Simulation summary

Crystal & Space group & Theory & Result \\
\hline
barium silver sulfide (BaAg$_{2}$S$_{2}$) & P$\bar{3}$m1 & r²SCAN+rVV10 & density 5.86 g/cm³; energy above competing phases 10 meV/atom; cohesive energy 4.00 eV/atom \\
Pt/Ru(0001) at −0.2% strain, 190 °C & - & VASP (RPBE) & d-band centre -2.47 eV; lowest exchange energy with the second layer 0.60 eV; CO adsorption energy -1.10 eV; M-CO stretch of atop CO 475 cm⁻¹; C-O stretch of atop CO 2078 cm⁻¹ \\